Computed values

chalcopyrite AgAlS2
functional: r²SCAN with independent particles and HSE06's gap, where absorption reaches 1 per μm
E(α = 1 μm⁻¹): 3.33 eV